{"compound": "Y2C electride", "space_group": "R-3m", "system": "(11-20) surface, 10.7 Å film", "method": "SevenNet-l3i5 (machine-learned potential)", "surface energy [J/m²]": 1.05}